{"formula": "MgAl2O4 spinel", "sg": "Fd-3m", "case": "platinum-on-magnesium substitution", "xc": "HSE06", "remark": "spin-orbit coupling matters here, and is left out; less sure for a partly filled d or f shell; the host's gap may be too narrow", "E(0/−1) - E_VBM [eV]": 4.41, "E_CBM - E(0/−1) [eV]": 2.77, "E(−1/−2) - E_VBM [eV]": 4.93, "E_CBM - E(−1/−2) [eV]": 2.25}
{"formula": "stibnite Sb2S3", "sg": "Pnma", "case": "molybdenum interstitial", "xc": "DD-RSH-CAM", "remark": "a lower state may be missing; less sure for a partly filled d or f shell; a charge may not be stable; an unsure finite-size correction; this method missed its lab check", "E(+6/+5) - E_VBM [eV]": 0.24, "E_CBM - E(+6/+5) [eV]": 1.58}
{"formula": "rhombohedral Bi2Te3", "case": "zirconium-on-bismuth substitution", "xc": "DD-RSH-CAM + a hydrogenic model with r2SCAN's band mass", "remark": "spin-orbit coupling matters here, and is left out; less sure for a partly filled d or f shell; this method missed its lab check", "E(+1/0) - E_VBM [eV]": 0.70, "E_CBM - E(+1/0) [eV]": 0.00}
{"formula": "Ge4SeS3", "sg": "P-1", "case": "boron-on-germanium substitution, ordered alloy, Wyckoff position 2i with 2 S and 1 Se neighbors at an average distance of 2.47 Å", "xc": "DD-RSH-CAM", "remark": "a lower state may be missing; this method missed its lab check", "E(+1/−1) - E_VBM [eV]": 1.08, "E_CBM - E(+1/−1) [eV]": 0.49}
{"formula": "HfZrO4", "sg": "P2_1", "case": "cadmium-on-hafnium substitution, ordered phase of the alloy", "xc": "HSE06", "remark": "the host's gap may be too narrow", "E(0/−2) - E_VBM [eV]": 1.18, "E_CBM - E(0/−2) [eV]": 4.55}
{"formula": "alpha-quartz SiO2", "case": "silver-on-silicon substitution, μ_tot(q = 0) = 1 μB, μ_tot(q = -1) = 0 μB", "xc": "HISS", "remark": "this method missed its lab check", "E(0/−1) - E_VBM [eV]": 2.79, "E_CBM - E(0/−1) [eV]": 6.18}
{"formula": "β-Ga2O3", "sg": "C2/m", "case": "complex of a carbon-on-oxygen substitution and a germanium-on-gallium substitution, ground-state configuration in each charge state", "xc": "DD-r2SCAN", "remark": "its two charges lie on unlike sites or axes; not checked against measurements", "E(0/−1) - E_VBM [eV]": 4.38, "pressure coefficient of ε(0/-1) − E_V [meV/GPa]": 26, "pressure coefficient of E_C − ε(0/-1) [meV/GPa]": 19}
{"formula": "NH2 at an tellurium site in freestanding monolayer 2H-MoTe2", "xc": "dielectric-dependent range-separated hybrid r2SCAN", "remark": "such values missed their lab check", "E(+1/0) - E_VBM [eV]": 1.04, "E_CBM - E(+1/0) [eV]": 0.87, "(+1/0) transition level referenced to vacuum [eV]": -4.36}
{"formula": "W_i in amorphous HfAl2O5", "case": "average of the lowest-energy sites of the cells", "xc": "DD-PBE0 on r2SCAN geometries", "remark": "not checked against measurements; a learned potential made the glass", "E(+5/+4) - E_VBM [eV]": 3.04, "E(+4/+3) - E_VBM [eV]": 4.06, "E(+3/+2) - E_VBM [eV]": 4.47, "E(+2/0) - E_VBM [eV]": 4.76}
{"formula": "bixbyite In2O3", "case": "nitrogen-on-oxygen substitution", "xc": "HSE06", "remark": "an unsure finite-size correction; the host's gap may be too narrow; not checked against measurements", "E(+5/+3) - E_VBM [eV]": 0.78, "E_CBM - E(+5/+3) [eV]": 1.82}
{"formula": "tetragonal SrTiO3", "sg": "I4/mcm", "case": "vanadium (V, which isn't a vacancy) on Ti's site, net spin 0 μB at charge +1 and 1 μB at charge 0", "xc": "DD-r2SCAN", "remark": "depends on the cell's size; may include a distortion of the host itself", "E(+1/0) - E_VBM [eV]": 2.08, "E_CBM - E(+1/0) [eV]": 1.67}
{"formula": "zinc-blende GaP", "sg": "F-43m", "case": "hydrogen interstitial, net spin moment: 0 μB for charge +1, 1 μB for charge 0, metastable defect configuration for charge 0", "xc": "HISS", "remark": "one charge is never the lowest (negative U); this method missed its lab check", "E(+1/0) - E_VBM [eV]": 2.01, "E_CBM - E(+1/0) [eV]": 0.53}